Calculated properties

tetragonal KBa₂CeF₈ (I4̄m2, tetragonal); r²SCAN+U; mean Bader charge (K) 0.89 e; mean Bader charge (Ba) 1.72 e; mean Bader charge (Ce) 2.36 e; mean Bader charge (F) -0.84 e
Eu2RhCuIn4 (Amm2); r2SCAN; mean Bader charge (Eu) 1.25 e; mean Bader charge (Rh) -1.15 e; mean Bader charge (Cu) -0.68 e; mean Bader charge (In) -0.17 e
tetragonal AgH₄F₅ (I4₁/a, tetragonal); r2SCAN; mean Bader charge (Ag) 0.85 e; mean Bader charge (H) 0.75 e; mean Bader charge (F) -0.77 e
V2WRu (P4/mmm); r2SCAN; mean Bader charge (V) 0.93 e; mean Bader charge (W) -0.71 e; mean Bader charge (Ru) -1.15 e
Y2CuSn (Amm2); r2SCAN; mean Bader charge (Y) 1.61 e; mean Bader charge (Cu) -1.45 e; mean Bader charge (Sn) -1.77 e
tetragonal Ba₂UO₂N₂ (I4/mmm, tetragonal); r2SCAN; mean Bader charge (Ba) 1.51 e; mean Bader charge (U) 2.61 e; mean Bader charge (O) -1.34 e; mean Bader charge (N) -1.48 e
tetragonal BaBi₂Al₄O₁₂ (I4/m, tetragonal); r2SCAN; mean Bader charge (Ba) 1.69 e; mean Bader charge (Bi) 2.63 e; mean Bader charge (Al) 2.59 e; mean Bader charge (O) -1.44 e
cubic Ba₂PdPoO₆ (Fm3̄m, cubic); r2SCAN; mean Bader charge (Ba) 1.60 e; mean Bader charge (Pd) 1.43 e; mean Bader charge (Po) 2.53 e; mean Bader charge (O) -1.19 e